Computed values

## Ge2Y2S5 (space group P-3m1)
r2SCAN+rVV10 results
electron effective mass: 0.34 m_e

## Li3AsO4 (space group I-42m)
GAM results
electron effective mass: 0.59 m_e

## BaSn2Te3 (space group P-3m1)
GGA-PBEsol results
electron effective mass: 0.17 m_e

## Rb2ZrCl4Br2 (space group I4/mmm)
r²SCAN results
remark: doubtful
electron effective mass: 1.78 m_e

## wolframite-type MgMoO4 (space group P2/c)
r²SCAN results
electron effective mass: 1.81 m_e

## Fr2NaBiH2F4 (space group I4/mmm)
r²SCAN results
electron effective mass: 0.68 m_e

## Y2ScInN4 (space group P4/mmm)
HSE results
electron effective mass: 0.11 m_e

## Ag2Ga2S3Te (space group C2)
WC results
electron effective mass: 0.10 m_e

## Al4BSb5 (space group Imm2)
r²SCAN results
remark: doubtful
electron effective mass: 0.19 m_e

## Al2TeSeAt2 (space group P-1)
r2SCAN+D3(BJ) results
remark: doubtful
electron effective mass: 0.40 m_e

## CuGaSeTe (space group Cc)
r²SCAN results
electron effective mass: 0.07 m_e

## TlCdAsCl6 (space group P312)
GGA-PBEsol results
electron effective mass: 1.48 m_e

## Mg3Zn3S2Se2Te2 (space group P1)
GGA-PBEsol results
electron effective mass: 0.15 m_e

## Ta2AsPO10 (space group P-4m2)
r²SCAN results
electron effective mass: 0.85 m_e

## BeGePAs (space group I212121)
r²SCAN results
electron effective mass: 0.33 m_e

## CaSnWO6 (space group P312)
MS-PBEl results
electron effective mass: 0.75 m_e